the reaction Ti(CH3)Cl3* → TiCl3* + CH3* on Si-terminated C54-TiSi2(111) precovered with 3.7 N(CH3)2 per nm², 1.36 nm² cell by rev-vdW-DF2 (remark: this method missed its lab check on clean surfaces' barriers; the barrier may be far too high, as the path may not begin at the reactant's lowest pose) → activation barrier from the adsorbed reactant 0.79 eV
reaction cyclo[CH(Si)CHCHCHCH]* → (Cp)* + Si* on Si-terminated Mo5Si3(110) by optB88-vdW//rev-vdW-DF2 (remark: the same calculation in rev-vdW-DF2 missed its lab check) → activation barrier from the adsorbed reactant 0.96 eV
reaction N2H4* → 2 NH2* on Rh(211) precovered with 1.7 (MeCp) per nm², 1.78 nm² cell by r²SCAN+rVV10//rev-vdW-DF2 (remark: the same calculation in rev-vdW-DF2 missed its lab check on clean surfaces' barriers; the layer has a lower arrangement that the search missed; the slab's lower magnetic state isn't used) → activation barrier from the adsorbed reactant 0.48 eV, reverse activation barrier from the separately adsorbed products 2.87 eV
CH₃CHCH₂* → CH₃CHCH* + H* on Al/Cu-terminated η2-CuAl(001) (axes b < c < a) by optB88-vdW//rev-vdW-DF2 (remark: the same calculation in rev-vdW-DF2 missed its lab check) → activation barrier from the adsorbed reactant 1.25 eV, energy of the transition state relative to the gas-phase reactant -0.13 eV
Al-terminated NiAl(100): AlH₂(N(CH₃)₃)* -> AlH(N(CH₃)₃)* + H* by r²SCAN+rVV10//rev-vdW-DF2 (remark: the same calculation in rev-vdW-DF2 missed its lab check) → activation barrier from the adsorbed reactant 0.40 eV
reaction Hf(CH3O)(MeCp)2(CH3)(NH)* → Hf(CH3O)(MeCp)2(CH3)* + NH* on Hf/N-terminated HfN(100) by rev-vdW-DF2 (remark: this method missed its lab check) → activation barrier from the adsorbed reactant 1.67 eV
dissociation of adsorbed AlH(CH₃)₂ into adsorbed AlH(CH₃) and CH₃ on the Al-terminated (001) surface of θ-CuAl₂ carrying 2.2 1-dimethylamino-2-propoxide (dmap) ligands per nm², 1.83 nm² cell, dmap: 1-dimethylamino-2-propoxide by rev-vdW-DF2 (remark: this method missed its lab check on clean surfaces' barriers; the layer rearranges into a higher form than its reference, and a lower one may exist; the surface itself rearranges) → activation barrier from the adsorbed reactant 0.83 eV
bond scission SiH₃Cl* → SiH₃* + Cl* on Ni/Si-terminated NiSi(111) bearing 1.9 coadsorbed dimethylaminopropoxide (dmap) per nm², 1.54 nm² cell, dmap: 1-dimethylamino-2-propoxide by RPBE//rev-vdW-DF2 (remark: the layer has a lower arrangement that the search missed; the barrier may be too low, as DFT didn't follow the whole path; the reactant is unbound in this method, so this means little) → activation barrier from the adsorbed reactant 0.23 eV
the reaction Ru(CH2CHCHCH2)(PhEt)* → Ru(CH2CHCHCH)(PhEt)* + H* on Ru(10-11), PhEt: ethylbenzene by r²SCAN+rVV10//rev-vdW-DF2 (remark: the same calculation in rev-vdW-DF2 missed its lab check; an adsorbate's ring lies on the surface, and has nearly left its metal) → activation barrier from the adsorbed reactant 0.34 eV
Mo(CH₂CHCHCH₂)₃* → Mo(CH₂CHCHCH₂)₂* + CH₂CHCHCH₂* on Mo(110) precovered with 11.4 O atoms/nm², 1.75 nm² cell by r²SCAN+rVV10//rev-vdW-DF2 (remark: the same calculation in rev-vdW-DF2 missed its lab check on clean surfaces' barriers; the layer has a lower arrangement that the search missed; the barrier may be far too high, as the path may not begin at the reactant's lowest pose; the layer rearranges into a higher form than its reference, and a lower one may exist; only an estimate, as no saddle converged) → activation barrier from the adsorbed reactant 1.98 eV
TaCl₅* → TaCl₄* + Cl* on the Al-terminated Al₃Ta(110) surface with 3.6 CH₃CH(CH₂)CH₃/nm² preadsorbed, 1.4 nm² cell by RPBE//rev-vdW-DF2 (remark: the layer rearranges into a higher form than its reference, and a lower one may exist; the reactant is unbound in this method, so this means little) → activation barrier from the adsorbed reactant 0.31 eV
CH₃C(CH₂)NCCHN(a) → CH₃C(CH)NCCHN(a) + H(a) on CoSi₂(110)-Co/Si by RPBE//rev-vdW-DF2 → activation barrier from the adsorbed reactant 0.36 eV